Formula, Symmetry, Functional, Remark, Energy of mixing from Ga3Al2B3P8 and In3Al2B3P8 in the P222 structure [meV/atom]
Al2B3GaIn2P8, "P222, orthorhombic", DFT (LDA), doubtful: it includes the strain energy of another functional's geometry, 8.628